Simulation summary

1. amorphous SiOCN containing 11 atomic percent hydrogen (modeled as Si40O40N18C10H14), reaction Si-N + H2S → Si-SH + H-N of one molecule with one Si-N bond, one reaction site chosen for its low-lying saddle point, scissile bond 1.72 Å, target Si with a first shell of 1 O and 3 N, leaving N with 1 H and 2 Si at 116° and 116° to the scissile bond: transition-state theory on r2SCAN+rVV10 (remark: not checked against measurements; the glass is a bond-switching model; may be several orders of magnitude too high; the attacked bond doesn't fully break; no tunnelling or back reaction) lg k at 25 °C (rate constant k in s⁻¹, reactant molecule already beside the bond) -1.1, log10(r/s⁻¹) for the per-bond rate r at 25 °C and an equilibrium gas pressure of 1 bar -1.2
2. outward diffusion of F at the Si/Ti-terminated C54-TiSi2(131) surface, axes a < b < c, the most weakly bound atom of an adsorbed layer of 5.4 F atoms/nm² (4 per cell), with the others left on the surface, from its most stable site 2.15 to 4.3 Å deep to that up to 2.15 Å deep: BEEF-vdW + harmonic transition-state theory on rescaled rev-vdW-DF2 geometries and vibrations (remark: not checked against measurements; metastable, as a structure with a displaced host atom lies lower; the saddle leads to a state with a displaced host atom) decadic logarithm of the 200 °C rate coefficient in s⁻¹ -0.5, decadic logarithm of the 300 °C rate coefficient in s⁻¹ 1.8, decadic logarithm of the 400 °C rate coefficient in s⁻¹ 3.5
3. outward diffusion of O at the Rh(111) surface, the most weakly bound atom of an adsorbed layer of 14.2 O atoms/nm² (8 per cell), with the others left on the surface, from its most stable site up to 2.15 Å deep to that on the surface: r2SCAN+rVV10 + harmonic transition-state theory on rescaled rev-vdW-DF2 geometries and vibrations (remark: not checked against measurements; the slab may have a lower magnetic state; the saddle leads to a state with a displaced host atom) decadic logarithm of the 200 °C rate coefficient in s⁻¹ -0.2, decadic logarithm of the 300 °C rate coefficient in s⁻¹ 2.2, decadic logarithm of the 400 °C rate coefficient in s⁻¹ 3.9
4. S penetration into Nb(110), 1.6 S atoms/nm², from the lowest-energy site within 2.15 Å below the surface to the lowest-energy site at a depth of 2.15–4.3 Å: r2SCAN+rVV10 + harmonic transition-state theory on rescaled rev-vdW-DF2 geometries and vibrations (remark: not checked against measurements; a host atom moved far off its site) decadic logarithm of the 200 °C rate coefficient in s⁻¹ -8.6, decadic logarithm of the 300 °C rate coefficient in s⁻¹ -4.8, decadic logarithm of the 400 °C rate coefficient in s⁻¹ -2.2
5. near-surface diffusion of F away from the bulk in Al/Ir-terminated IrAl(110), F coverage 5.9 atoms/nm² (3 per cell), most weakly bound atom moving from its most stable subsurface site (depth ≤ 2.15 Å) to its most stable surface site, the rest staying adsorbed: rev-vdW-DF2 + harmonic transition-state theory (remark: not checked against measurements; a whole plane shifted sideways, so it may depend on the slab's size; the saddle leads to a state with another adatom moved) decadic logarithm of the 200 °C rate coefficient in s⁻¹ 12.4, decadic logarithm of the 300 °C rate coefficient in s⁻¹ 12.5, decadic logarithm of the 400 °C rate coefficient in s⁻¹ 12.6
6. C penetration into Mo(111), C coverage 1.9 × 10¹⁴ cm⁻², on-surface → subsurface (to 2.15 Å depth), lowest-energy site for each: BEEF-vdW + harmonic transition-state theory on rescaled rev-vdW-DF2 geometries and vibrations (remark: the same calculation in rev-vdW-DF2 missed its lab check) decadic logarithm of the 200 °C rate coefficient in s⁻¹ -12.4, decadic logarithm of the 300 °C rate coefficient in s⁻¹ -8.0, decadic logarithm of the 400 °C rate coefficient in s⁻¹ -4.9
7. amorphous InGaZnO4, reaction Ga-O + NH3 → Ga-NH2 + H-O of one molecule with one Ga-O bond, at one 1.85 Å bond picked for a low product, with the attacked Ga bonded to 5 O, and the leaving O to 1 Ga and 2 In at angles of 97° and 150° to the bond: transition-state theory on r2SCAN+rVV10 (remark: not checked against measurements; a learned potential made the glass; other bonds change too; may be several orders of magnitude too high; the search is unsure in glasses with a metal; includes the molecule's move from another atom, where it may react more easily; the attacked bond doesn't fully break; no tunnelling or back reaction) lg k at 25 °C (rate constant k in s⁻¹, reactant molecule already beside the bond) -10.4
8. La2Si2O7 glass, reaction La-O + NH3 → La-NH2 + H-O of one molecule with one La-O bond, reaction at one typical 2.43 Å bond, where the attacked La has 8 O ligands and the departing O binds 1 Si and 2 La at 108° and 157° to that bond: transition-state theory on r2SCAN+rVV10 (remark: not checked against measurements; a learned potential made the glass; other bonds change too; may be several orders of magnitude too high; the search is unsure in glasses with a metal; a higher saddle may lie on the way; no tunnelling or back reaction) lg k at 25 °C (rate constant k in s⁻¹, reactant molecule already beside the bond) 7.8
9. H in-diffusion at Al/Ru-terminated RuAl(110), weakest-bound adatom at 10.5 H/nm² coverage (8 per cell), other adatoms staying on the surface, most stable site within 2.15 Å of the surface → most stable site at 2.15–4.3 Å depth, tunneling neglected: r2SCAN+rVV10 + harmonic transition-state theory on rescaled rev-vdW-DF2 geometries and vibrations (remark: not checked against measurements; the slab may have a lower magnetic state) decadic logarithm of the 200 °C rate coefficient in s⁻¹ 12.2, decadic logarithm of the 300 °C rate coefficient in s⁻¹ 12.4, decadic logarithm of the 400 °C rate coefficient in s⁻¹ 12.5
10. Si22C22O33H66 model of organosilicate glass (SiCOH) with a methyl-to-silicon ratio of 1, reaction Si-CH3 + H2S → Si-SH + CH4 of one molecule with one Si-CH3 bond, one 1.84 Å bond taken as representative, with the attacked Si bonded to O at 1.63, 1.63, 1.63 Å and C at 1.84 Å and the leaving C bonded to 3 H and 1 Si at 111°, 111° and 111° to the bond: transition-state theory on r2SCAN+rVV10 (remark: not checked against measurements; the glass is a bond-switching model; may be several orders of magnitude too high; no tunnelling or back reaction) lg k at 25 °C (rate constant k in s⁻¹, reactant molecule already beside the bond) -29.0, log10(r/s⁻¹) for the per-bond rate r at 25 °C and an equilibrium gas pressure of 1 bar -35.9
11. N in-diffusion at Al/Ni-terminated NiAl(110), 4 N adatoms per cell (5.7 per nm²), the least tightly bound one going from its lowest-energy absorbed state up to 2.15 Å deep to the lowest-energy one 2.15–4.3 Å deep, the rest staying on the surface: BEEF-vdW + harmonic transition-state theory on rescaled rev-vdW-DF2 geometries and vibrations (remark: not checked against measurements) decadic logarithm of the 200 °C rate coefficient in s⁻¹ 12.0, decadic logarithm of the 300 °C rate coefficient in s⁻¹ 12.2, decadic logarithm of the 400 °C rate coefficient in s⁻¹ 12.3
12. B diffusion in Ir toward the stepped (211) surface, 1.4 × 10¹⁴ B atoms/cm², migration from the most favorable site 2.15–4.3 Å deep to the most favorable one no deeper than 2.15 Å: RPBE + harmonic transition-state theory on rescaled rev-vdW-DF2 geometries and vibrations (remark: not checked against measurements) decadic logarithm of the 200 °C rate coefficient in s⁻¹ -3.5, decadic logarithm of the 300 °C rate coefficient in s⁻¹ -0.6, decadic logarithm of the 400 °C rate coefficient in s⁻¹ 1.5